Simulation summary

HSE06 ΔSCF on r2SCAN+rVV10 geometries predicts that a C atom (in a molecule with no bond to the surface; bonded to 3 H and Hf; C-Hf 2.24 Å) of intact adsorbed HfCp2Me2 on SiO$_{2}$ (amorphous, 4.1 surface OH per nm²) (θ = 0.69 nm⁻²) (remark: its lab check passed, but had no case like this; one small patch, and a learned potential made the glass; the surface is metastable, as it has a lower form) has a C 1s binding energy (referenced to the vacuum level of the adsorbate-free surface, calibrated to one measured line) of 287.97 eV.